Compound & Symmetry & Method & V/N [Å^3/atom] \\
\hline
Hf3MoZr2C2N4 & Amm2 & PET-OMat-S (machine-learned potential) & 11.9 \\
Sr4PdPt3As4 & C2 & MACE-MPA-0 (machine-learned potential) & 23.8 \\